Calculated properties

Crystal, Symmetry, Case, Functional, Remark, Result, measured
dolomite-type MgCdC2O6, R-3, -1.5% uniaxial strain along [11-20], HSE06, -, calculated direct band gap 6.511 eV, -
trigonal CaBPO5, "P3_221, No. 154", -, LC-ωPBE, -, calculated direct band gap 13.17 eV; median of the optical transition energies 21.45 eV, -
orthorhombic Cd3BeSe2Te2, "Pmm2, No. 25", in the unit cell of BeHg3Se2Te2, r2SCAN, -, calculated direct band gap 1.077 eV, -
monoclinic Ge2TeS3, "C2, No. 5", uniaxial strain ε = +1% along [010], revTPSS, -, calculated direct band gap 1.647 eV, -
CS2, P42/mnm, -, DD-r2SCANH, -, calculated direct band gap 5.784 eV, -
GaBr2I, C2/m, at 4 GPa, HSE06+D3(BJ), -, calculated direct band gap 3.816 eV, -
orthorhombic C2H6S2, "P2_12_12_1, No. 19", +3% [100]/[010] shear strain, rVV10, -, calculated direct band gap 3.987 eV, -
rhombohedral GaIn3BP5, "R3m, No. 160", in the unit cell of In3GaBAs5, HSE06, -, calculated direct band gap 0.409 eV, -
orthorhombic Sc2O3 (scandium oxide), "Pbca, No. 61", (100) in-plane biaxial strain of +2.4%, DD-r2SCANH, -, calculated direct band gap 6.638 eV, unstrained Sc2O3 (Ia-3): band gap 5.9 eV (single crystal)
Al2TaNbO8, Pnc2, at 12 GPa, GLLB-SC, -, calculated direct band gap 5.689 eV, -
tetragonal Sc2Sb4O8BrCl, "I4/mmm, No. 139", -, AM05, -, calculated direct band gap 1.319 eV, -
orthorhombic ScLu2TaO7 (scandium lutetium tantalum oxide), "Cmcm, No. 63", -, r2SCAN, -, calculated direct band gap 3.391 eV, -
tetragonal CuBaPS4, "I-4, No. 82", (001) in-plane biaxial strain of +4.5%, vdW-DF-cx, -, calculated direct band gap 2.427 eV, -
HfZr3O8, R-3m, -, DSH, -, calculated direct band gap 6.223 eV, -
orthorhombic Ca2Ga2O5 (calcium gallium oxide), "Ima2, No. 46", uniaxial strain ε = -2.4% along [010], r2SCAN, -, calculated direct band gap 3.036 eV, -
tetragonal BaCu2S2 (barium copper sulfide), "I4/mmm, No. 139", "under uniaxial strain of +1.5% in the [110] direction, other dimensions fixed", PBEsol, -, calculated direct band gap 0.346 eV, "unstrained BaCu2S2 (α, Pnma): band gap 2.3 eV"
tetragonal SrPO3, "I4/mmm, No. 139", -, revM06, -, calculated direct band gap 5.661 eV; median of the optical transition energies 11.64 eV, -
monoclinic Cd4GeSiO8, "P2/m, No. 10", "+2.4% biaxial strain parallel to (010), zero out-of-plane strain", MGGAC, -, calculated direct band gap 1.346 eV, -
triclinic SnCuLiMgSTe3, "P1, No. 1", -, r2SCAN, -, calculated direct band gap 0.812 eV, -
trigonal ZnHgSi2O6, "P3m1, No. 156", -, HSE06, -, calculated direct band gap 1.091 eV; median of the optical transition energies 8.338 eV, -
Sr2LaNbO6, C2/m, -, PBEsol, -, calculated direct band gap 3.384 eV, -
C6H6N4O2, P-1, at 4 GPa, DD-r2SCANH, -, calculated direct band gap 5.361 eV, -
Na3GaI4, I4/mmm, -3% uniaxial strain along [110], HSE06, -, calculated direct band gap 2.596 eV; strain energy Es 1.930 meV/atom; longitudinal stress in uniaxial tension (+) or compression (−) -0.568 GPa, -
triclinic C17H22B10, "P-1, No. 2", under 0.5 GPa, HSE06+D3(BJ), doubtful: the cell isn't fully relaxed, calculated direct band gap 2.799 eV; direction-averaged hole mass mh (harmonic mean) 3.984 m₀, -